PBEsol+SOC run on CoCsS2 (R3m, #160), at the lattice parameters of CsIrS2 finished: hole mass (harmonic mean over directions) = 2.129 m_e
v2-sregTM run on In3GaBAs5 (R3m) finished: calculated band gap = 0.0 eV
PET-OMAD-S (machine-learned potential) run on Cu2S2SeSi (Cc, #9) finished: volume = 18 Å³ per atom
DFT-HSE06 run on KRb5Au2Br4 (C2/m) finished: formation energy = -1.3 eV per atom